PBEsol ΔSCF on r2SCAN+rVV10 geometries gives a B atom (in BCl2; bonded to 2 Cl, and to C of the surface) of reacted BCl3 (split into BCl2 (on C and Si) and Cl (on Si)) on adsorbate-free 4H-SiC(11-20) surface (adsorbate coverage of 0.93 per nm²) (remark: its lab check passed, but had no case like this; other products may be lower; less sure, as electrons probably drifted into a level that the hole pulls down) a B 1s binding energy (referenced to the vacuum level of the adsorbate-free surface, calibrated to one measured line) of 196.96 eV.